Simulation summary

At the r2SCAN on HSE06 geometries level, the Cᵢ defect in 4H-carborundum (4H polytype, charge -1, spin 1/2, about Cs symmetry, nucleus: C with 4 Si at 1.82 to 1.92 Å, 3.7 Å from the atom with the most spin, mean of 2 alike) shows an integrated spin magnetization in the atom's Voronoi volume of 0.018 electrons.
At the r2SCAN on HSE06 geometries level, the (B_Si + Hᵢ) complex in beta-trisilicon tetranitride (charge -1, spin 1/2, about C1 symmetry, nucleus: Si with 4 N at 1.73 to 1.74 Å, 2.79 Å from the atom with the most spin) (remark: this charge is never the stable one) shows an integrated spin magnetization in the atom's Voronoi volume of -0.001 electrons.
At the DD-PBE0 on HSE06 geometries level, a vacancy of La in hexagonal La2O3 [P-3m1] (charge -2, spin 1/2, about Cs symmetry, nucleus: La with 7 O at 2.33 to 2.78 Å, 2.78 Å from the atom with the most spin) (remark: this charge is never the stable one; the state is in doubt) shows an integrated spin magnetization in the atom's Voronoi volume of -0.001 electrons.
At the HSE06 level, the (Al_Si + Cᵢ) complex in elemental silicon (charge 0, spin 1/2, about C2v symmetry, nucleus: Si with 1 C at 1.82 Å and 3 Si at 2.33 to 2.46 Å, 1.82 Å from the atom with the most spin, mean of 2 alike) shows an integrated spin magnetization in the atom's Voronoi volume of 0.011 electrons, an atomic s spin population ρs (PAW sphere) of -0.004 electrons, an integrated p spin density inside the atomic PAW sphere of -0.012 electrons and an atomic d spin population ρd (PAW sphere) of 0.013 electrons.
At the DD-PBE0 on HSE06 geometries level, the Ti_Hf defect in ordered Hf₀.₅Zr₀.₅O₂ [Pc] (polar orthorhombic phase, Hf and Zr in alternate (001) planes, charge -2, spin 1, about C1 symmetry, nucleus: Ti with 7 O at 2.15 to 2.41 Å, part of the defect and with the most spin) shows an integrated spin magnetization in the atom's Voronoi volume of 1.609 electrons.
At the PBEsol on HSE06 geometries level, the (As_Si + Hᵢ) complex in alpha-quartz silicon(IV) oxide (charge -1, spin 1/2, about C1 symmetry, nucleus: Si with 4 O at 1.60 to 1.63 Å, 3.04 Å from the atom with the most spin) (remark: this charge is never the stable one) shows an integrated spin magnetization in the atom's Voronoi volume of 0.002 electrons.
According to HSE06, the V_Ge defect in germanium (at the measured lattice, charge -3, spin 1/2, about C1 symmetry, nucleus: Ge with 4 Ge at 2.45 to 2.49 Å, 4.31 Å from the atom with the most spin) (remark: probably depends on the cell's size; sensitive to the k-mesh) has an integrated spin magnetization in the atom's Voronoi volume of 0.037 electrons, an atomic s spin population ρs (PAW sphere) of 0.003 electrons, an integrated p spin density inside the atomic PAW sphere of 0.020 electrons and an atomic d spin population ρd (PAW sphere) of 0.001 electrons.
According to HSE06, the Cu_Ga defect in gallium mononitride (charge +1, spin 3/2, about C3v symmetry, nucleus: Cu with 4 N at 1.96 Å, part of the defect and with the most spin) has an integrated spin magnetization in the atom's Voronoi volume of 0.846 electrons, an atomic s spin population ρs (PAW sphere) of -0.020 electrons, an integrated p spin density inside the atomic PAW sphere of 0.056 electrons and an atomic d spin population ρd (PAW sphere) of 0.773 electrons.
At the DD-PBE0 on HSE06 geometries level, the V_Hf defect in baddeleyite-type hafnium(IV) oxide (charge -1, spin 1/2, about C1 symmetry, nucleus: Hf with 7 O at 2.04 to 2.36 Å, 3.3 Å from the atom with the most spin) (remark: the state is in doubt) shows an integrated spin magnetization in the atom's Voronoi volume of -0.001 electrons.
According to PBEsol on HSE06 geometries, the Cr_Ga defect in indium gallium zinc oxide [P2/m] (Ga and Zn ordered in rows, charge +2, spin 1/2, about Cs symmetry, nucleus: In with 6 O at 2.13 to 2.27 Å, 3.61 Å from the atom with the most spin, mean of 2 alike) has an integrated spin magnetization in the atom's Voronoi volume of 0.005 electrons.
According to DD-PBE0 on HSE06 geometries, Ga on As's site in zinc-blende GaAs [F-43m] (charge -1, spin 1/2, about C3v symmetry, nucleus: Ga with 4 As at 2.46 Å, 6.23 Å from the atom with the most spin, mean of 3 alike) has an integrated spin magnetization in the atom's Voronoi volume of 0.018 electrons.
At the DD-PBE0 on HSE06 geometries level, the Hᵢ defect in zircon-type hafnium(IV) silicate (charge 0, spin 1/2, about C2 symmetry, nucleus: Hf with 8 O at 2.11 to 2.26 Å, 3.23 Å from the atom with the most spin, mean of 2 alike) (remark: this charge is never the stable one) shows an integrated spin magnetization in the atom's Voronoi volume of 0.002 electrons.
According to DD-PBE0 on HSE06 geometries, the N_O defect in sinoite (disilicon dinitride oxide) (charge +1, spin 1, about Cs symmetry, nucleus: Si with 1 O at 1.62 Å and 3 N at 1.71 to 1.74 Å, 3.57 Å from the atom with the most spin, mean of 2 alike) (remark: HSE06, which gave the structure, may spread the hole too far) has an integrated spin magnetization in the atom's Voronoi volume of 0.000 electrons.
At the DD-PBE0 on HSE06 geometries level, the (C_Si + V_Si) complex in zinc-blende Si₀.₅Ge₀.₅ (an ordered alloy, charge +1, spin 1/2, about Cs symmetry, nucleus: Si with 4 Ge at 2.40 to 2.42 Å, 6.33 Å from the atom with the most spin) (remark: sensitive to the k-mesh) shows an integrated spin magnetization in the atom's Voronoi volume of 0.031 electrons.
According to r2SCAN on HSE06 geometries, N on O's site in monoclinic ZrO2 [P21/c] (charge 0, spin 1/2, on the O site with 3 Zr at a mean 2.09 Å, about C1 symmetry, nucleus: O with 3 Zr at 2.05 to 2.15 Å, 2.83 Å from the atom with the most spin) (remark: this charge is never the stable one) has an integrated spin magnetization in the atom's Voronoi volume of 0.029 electrons.